compound, case, method, remark, result
(101) surface of α-cristobalite SiO2 with 4.9 Q³ silanols/nm², "band of the Si-O stretch of OH bonded to Si (mixed with the motion of the slab's own bonds; the lower in wavenumber of 2 such; one mode per cell) at the reacting site after the step O-H* + HfCl4 → O-HfCl3* + HCl, 1.6 nm² cell", r2SCAN+rVV10, not checked against measurements; the product may have lower forms, IR band intensity per simulation cell (electric field along the surface normal) 39 km/mol
the aqueous reaction H2O2 + Si(OH)3(OGeF3) → GeF3(OOH) + Si(OH)4, "undissociated molecules at 1 mol/L in pure water, no explicit solvent", r2SCAN-D4/SMD//B3LYP-D4, checked against only a few measurements, ΔG of reaction (25 °C) 21.3 kJ mol⁻¹
an O vacancy near the interface of orthorhombic HfO2(100) on amorphous Al2O3, "1.3 Å into the amorphous Al2O3 from interface 1, at a site bonded to 3 Al", HSE06 hybrid DFT, one site in one model; a metastable level; includes a wider rearrangement of the stack; not converged with the cell's size; a lower structure may be missing; this method missed its lab check; includes rebonding, "vertical charge transition level (+1 → +2, at the charge-+1 geometry) above the valence band edge of orthorhombic HfO2 1.58 eV; lattice relaxation energy following the vertical +1 → +2 transition 2.97 eV; 1D configuration coordinate offset ΔQ, charge states +2/+1 17.7 amu^½ Å"
Cl loss from SiCl4* to give SiCl3* and Cl* on the Si-terminated (110) facet of Mo3Si already carrying 11.8 N adatoms per nm², 1.35 nm² cell, rev-vdW-DF2, this method missed its lab check on clean surfaces' barriers; the surface itself rearranges; the layer rearranges into a lower form than its reference; the layer has a lower arrangement that the search missed; counts from the reactant's rearranged layer; may include a further rebuilding of the surface, energy barrier for the surface reaction from the adsorbed initial state 0.39 eV
α-aluminium oxide, "pair made of Zn on the Al site and Zr on the Al site, charge +1, spin 1/2, about C1 symmetry, nucleus: Zr with 6 O at 1.96 to 2.19 Å, part of the defect, 4.28 Å from the atom with the most spin", DD-PBE0 on HSE06 geometries, the isotropic part lacks core polarization, ⁹¹Zr dipolar hyperfine term T (A∥ = a_iso + 2T) -0.22 MHz
nitrided SiO2 on the polar faces of 4H-SiC, O atom (bonded to 2 Si at 1.58 to 1.69 Å with an angle of 145°; 2.2 Å from the defect's centre; 0.9 Å into the amorphous SiO2 from the interface at the C face (000-1) of 4H-SiC) at interstitial H (charge -1; 0.2 Å into the amorphous SiO2 from the interface at the C face (000-1) of 4H-SiC) in a stack, HSE06 ΔSCF, atoms' shifts narrowly missed their lab check; one small model of the interface; atoms move off their sites, O 1s core-level shift relative to the same atom in the defect-free structure -1.54 eV
"aqueous redox couple [TeOF5(OH)]²⁻/[TeF5(OH)]²⁻, written as [TeOF5(OH)]²⁻ + 2 H⁺ + 2 e⁻ ⇌ [TeF5(OH)]²⁻ + H2O", -, PBE0-D3(BJ)/SMD//B3LYP-D4 with 12 explicit outer waters, the method's mean absolute error on like measurements is 0.19 V, standard-state reduction potential referenced to SHE 1.45 V
"rock salt-type Al0.67Sc0.33N:Ca,Hf (8.33% Ca, 8.33% Hf, relative to all cations)", "stress-free, one quasi-random Al24Sc16Hf4Ca4N48 cell", r2SCAN+rVV10, -, volume/cation 20.40 Å³
an adlayer of N(CH3)2 on Al-terminated D023-ZrAl3(110), 1.47 nm² cell, r2SCAN+rVV10//rev-vdW-DF2, not checked against measurements, "average formation energy per adsorbate at a coverage of 4.8 nm⁻², relative to gas-phase CH4, NH3 and H2 1.13 eV; average formation energy per adsorbate at a coverage of 5.4 nm⁻², relative to gas-phase CH4, NH3 and H2 1.31 eV; average formation energy per adsorbate at a coverage of 6.1 nm⁻², relative to gas-phase CH4, NH3 and H2 1.60 eV"
amorphous In-Zn-O with In:Zn = 5:1, "In atom (with a share of the trapped electrons; neighbours O at 2.20, 2.24, 2.25 and 2.26 Å; nearest metal In at 2.98 Å; 2.81 Å from the defect) at interstitial H (charge -1; as a hydroxyl; nearest metals Zn at 2.5 Å, Zn at 2.7 Å, In at 2.8 Å, In at 2.8 Å and In at 2.9 Å)", r2SCAN meta-GGA, "a learned potential made the glass; it may ionize in a larger cell; metals trap two of the electrons, and in HSE06 such forms are almost never as stable as charge +1", "gain ΔNs in sphere-integrated s-state occupation, referenced to the same atom in the defect-free system 0.13"
aqueous [Ni(NH2OH)(OH)(H2O)4]⁺, "octahedral, triplet, ligand bound by 1 amine N, protonated at O on N; ligand, in any protonation state: hydroxylamine", ωB97M-V/SMD//B3LYP-D4 with 12 explicit outer waters, -, combined IAO charge of all outer-sphere H2O molecules 0.16 e
gaseous PtHBrCl2(CO), -, ωB97X-D3(BJ), -, dipole moment μ 4.00 D